Calculated properties

WC run on Cl4CuLi3 in R3m finished: CBM effective mass = 0.43 m_0
LDA run on gamma-N, at 4 GPa finished: CBM effective mass = 0.91 m_0
r²SCAN run on CuNbO3 in C2/m, +1.5% uniaxial strain along [001], other dimensions held (remark: doubtful) finished: CBM effective mass = 1.80 m_0
PBEsol run on chalcopyrite CuGaTe2, -1.5% uniaxial strain along [100] finished: CBM effective mass = 0.04 m_0
r2SCAN+D3(BJ) run on C16H12Se2 in P21/c (remark: doubtful: the result may have an error that comes from the set-up or the analysis) finished: CBM effective mass = 6.31 m_0
LDA run on CKN in R3m, at 10 GPa finished: CBM effective mass = 0.67 m_0
HSE06+D3 run on C4H8N2O2Se in P-1 (remark: doubtful) finished: CBM effective mass = 3.18 m_0
PBEsol run on Al2Cs2SSe3 in Pm finished: CBM effective mass = 0.32 m_0